Simulation summary

With r²SCAN, we obtain for NiKCsCl$_{5}$ [Imm2, no. 44] an average distance d$_{avg}$ from Cs to the 10 nearest atoms of 3.530 angstrom.
Calculations on CoCrTe$_{2}$Br$_{2}$ [P-1, no. 2] with rVV10 yield a largest single-site spin moment (m$_{max}$) of 2.990 μ_B and an excess enthalpy over a mechanical mixture of C2/m CoTeBr and C2/m CrTeBr of 25.05 meV atom⁻¹.
With HSE, we obtain for Pd substituting for Pt (4-fold site) in Ba2Pt3AuGa4 [P-4m2] (1 in 12) a density of states N(E) averaged over approximately E$_{F}$ ± 0.4 eV of 0.459 states/eV per atom.
Calculations on Cu$_{3}$InO$_{2}$ [Ibam, no. 72] with GGA-PBEsol yield a density of states N(E) averaged over approximately E$_{F}$ ± 0.4 eV of 0.154 states/eV per atom.
With HSE03, we obtain for D019 PtCo$_{3}$ (remark: doubtful: the run may have ended in a false, metastable or unconverged electronic or spin state) a density of states N(E) averaged over approximately E$_{F}$ ± 0.4 eV of 0.458 states/eV per atom, a spin polarization near E$_{F}$ of -60.73 % and a largest single-site spin moment (m$_{max}$) of 2.180 μ_B.
With r²SCAN, we obtain for the (010) surface of Sc6Cu5Zn [Cmmm] (6.8 Å film) a mean NN distance of 2.730 angstrom, a separation of the film's two opposite outermost atomic planes of 4.634 angstrom and a minimum atomic pair distance r$_{min}$ of 2.644 angstrom.
Calculations on a Ru$_{Ir}$ center in Ir$_{3}$Sr$_{5}$O$_{12}$ [P-62m, no. 189] (1 in 6) with r²SCAN (remark: doubtful: the cells may be in different spin or electronic states, so their differences needn't come from the stated change) yield an a of 9.832 angstrom, a c lattice constant of 3.287 angstrom, an avg. dopant–NN distance (6 neighbors) of 2.035 angstrom and a relative variation of the volume per atom of 0.569 %.
With r2SCAN+rVV10, we obtain for a sheet of Na$_{2}$H$_{6}$PtO$_{6}$ [P-3, no. 147] (2 layers) a conduction band minimum below the vacuum level of 1.6 eV.
Calculations on a Pd$_{Pt}$ (q = 0) center in Pd$_{3}$PtLa$_{4}$ [Pmm2, no. 25] (32-atom cell, from the pure elements) with HSE (remark: doubtful: it includes the strain energy of another functional's geometry) yield a formation energy E$_{f}$ of 0.7 eV.
Calculations on an Al$_{Ni}$ center (12-fold site) in Ni$_{7}$Ti$_{5}$ [P-3m1, no. 164] (1 in 21) with PET-OMat-S (machine-learned potential) yield a ΔE$_{sub}$ of -0.3 eV.
Calculations on In$_{23}$CdSc$_{4}$Y$_{4}$ [I4/mmm, no. 139] with r²SCAN yield a density of states N(E) averaged over approximately E$_{F}$ ± 0.4 eV of 0.405 states/eV per atom.
With HSE12s, we obtain for an As$_{N}$ center (3-fold site) in W$_{2}$N$_{3}$ (ditungsten trinitride) [P6$_{3}$/mmc, no. 194] (1 in 24) a density of states N(E) averaged over approximately E$_{F}$ ± 0.4 eV of 0.228 states/eV per atom.
Calculations on a Ta$_{Zn}$ center in ZnTe (zinc telluride) [P6$_{4}$22, no. 181] (1 in 12) with HSE (remark: doubtful: two programs disagree under PBEsol) yield a total spin moment m$_{s}$ of the cell of 3 μ_B and a largest single-site spin moment (m$_{max}$) of 1.839 μ_B.
With rev-vdW-DF2, we obtain for a (100)-oriented surface of MoNbO$_{4}$ [I-4m2, no. 119] (7.9 Å film) an E$_{vac}$ − E$_{F}$ of 4.1 eV.
With WC, we obtain for WSi3O8 [C222] (remark: doubtful: it includes the strain energy of another functional's geometry) an excess enthalpy over a mechanical mixture of I41/amd WO$_{2}$ and I41/amd SiO$_{2}$ of 208.7 meV atom⁻¹.
Calculations on a neutral Sr vacancy in Sr2Au4AgSn3 [P-4m2] (30-atom cell) with r²SCAN yield a density of states N(E) averaged over approximately E$_{F}$ ± 0.4 eV of 0.384 states/eV per atom.